Simulation summary

According to SCAN+rVV10, MgMnIn4Se8 in R3m (remark: not the ground state) has a net magnetic moment of 0.36 μB per atom.